free pair of neutral boron and chlorine atoms, lowest-energy state found, zero impact parameter, as a function of c.m. collision energy by scalar-relativistic PBE0 (remark: not checked against measurements) -> distance of closest approach (at 1 eV) 1.242 Å, distance of closest approach (at 3 eV) 1.199 Å, distance of closest approach (at 10 eV) 1.096 Å, distance of closest approach (at 30 eV) 0.940 Å, distance of closest approach (at 100 eV) 0.704 Å, distance of closest approach (at 300 eV) 0.4695 Å
free pair of neutral selenium and yttrium atoms, lowest-energy state found, zero impact parameter, as a function of c.m. collision energy by scalar-relativistic MP2 (remark: not checked against measurements) -> distance of closest approach (at 1000 eV) 0.622 Å, distance of closest approach (at 3000 eV) 0.4412 Å